{"compound": "orthorhombic Mo2SSe3", "space_group": "Imm2, #44", "system": "neutral vacancy on the molybdenum sublattice (next to 2 S and 4 Se), 24-atom simulation cell", "method": "HSE06", "computed widest gap in the density of states around EF [eV]": 0.527, "computed HOMO-LUMO energy gap ΔEHL [eV]": 0.209}
{"compound": "orthorhombic PbCa3F8", "space_group": "Cmmm, #65", "method": "GGA-PBE", "computed widest gap in the density of states around EF [eV]": 5.131, "computed HOMO-LUMO energy gap ΔEHL [eV]": 5.131}